Calculations on 2H-MoS2 (space group P63/mmc) with Br replacing 1% of the S atoms (3.7×10²⁰ cm⁻³) (bulk vdW solid, neutral dopant array, undoped-host lattice parameters from r2SCAN+rVV10, site point group m, SOC off) with r2SCAN on r2SCAN+rVV10 geometries (remark: not checked against measurements; another form is close in energy, and other methods may prefer it) yield a ΔE_VBM (doped minus undoped, host cores aligned) of -0.007 eV, a Bloch spectral weight of the VB edge of 99 %, a percentage contribution of bromine to the valence band maximum (VBM) of 0.1 %, a VBM exchange splitting ΔE_ex (minority − majority) of 0.011 eV, a host-core-aligned shift of the conduction band minimum (CBM) with doping of -0.021 eV and a spectral weight retained by the conduction band edge of 80 %.

With LAK on r2SCAN+rVV10 geometries, we obtain for 2H-WS2 (P63/mmc) with I on 2.08% of the S sites (7.7×10²⁰ cm⁻³) (bulk layered crystal, periodic array of neutral dopants, at the undoped r2SCAN+rVV10 lattice, no spin-orbit coupling) (remark: not checked against measurements; its carriers are neither clearly free nor bound) a ΔE_VBM (doped minus undoped, host cores aligned) of -0.020 eV, a Bloch spectral weight of the VB edge of 98 %, a percentage contribution of iodine to the valence band maximum (VBM) of 0.2 %, a VBM exchange splitting ΔE_ex (minority − majority) of 0.013 eV, a host-core-aligned shift of the conduction band minimum (CBM) with doping of -0.098 eV and a spectral weight retained by the conduction band edge of 91 %.